| Crystal | Theory | Remark | Result |
|---|---|---|---|
| LaMg(100) covered by Zr3Te(100) | r2SCAN+rVV10 | - | work of separation 2.28 J/m²; shortest distance across 3.03 Å; contact potential 0.74 eV |
| GaP(110) covered by AlGaN2(100) [wurtzite (11-20)] | r2SCAN+rVV10 | - | work of separation 1.39 J/m²; shortest distance across 1.79 Å; interface dipole -0.33 eV |
| Au(111)/Al2SiO5(101) interface | r2SCAN+rVV10 | this method failed a lab check: a work of adhesion's change between two substrates | work of separation 0.48 J/m²; work of adhesion (at most twice the metal's surface energy) 0.48 J/m²; contact angle 127 degrees |
| BaMg2P2(0001) covered by NiTe2(0001) | r2SCAN+rVV10 | this method failed a lab check: work of separation | work of separation 0.59 J/m² |
| LaVO4(001) covered by ScNbO4(010) | r2SCAN+rVV10 | - | work of separation 1.00 J/m²; shortest distance across 2.18 Å; interface dipole 0.52 eV |
| Ir(111) on ZnAl2O4(001) (spinel structure) | r2SCAN+rVV10 | this method failed a lab check: a work of adhesion's change between two substrates | work of separation 1.06 J/m²; work of adhesion (at most twice the metal's surface energy) 1.06 J/m²; contact angle 129 degrees |
| CaMg2Bi2(0001) covered by NbIr3(111) | r2SCAN+rVV10 | this method failed a lab check: work of separation | work of separation 2.06 J/m² |
| ZnSe(110) covered by OsAl2(001) | r2SCAN+rVV10 | - | work of separation 1.14 J/m²; shortest distance across 2.44 Å; interface dipole -1.42 eV |
| RuSi(110) covered by LaMg(110) | r2SCAN+rVV10 | this method failed a lab check: work of separation | work of separation 3.28 J/m² |
| RbCl(100) covered by Ca2Ta2O7(100) | r2SCAN+rVV10 | - | work of separation 0.49 J/m²; shortest distance across 2.50 Å; interface dipole 0.20 eV |
| Mo(110)/Mo2N(101) interface | r2SCAN+rVV10 | - | work of separation 4.67 J/m²; work of adhesion (at most twice the metal's surface energy) 4.67 J/m²; contact angle 67 degrees; spacing 1.44 Å |
| Ni(111) on LaScO3(100) (orthorhombic perovskite structure) | r2SCAN+rVV10 | this method failed a lab check: a work of adhesion's change between two substrates | work of separation 1.54 J/m²; work of adhesion (at most twice the metal's surface energy) 1.54 J/m²; contact angle 112 degrees |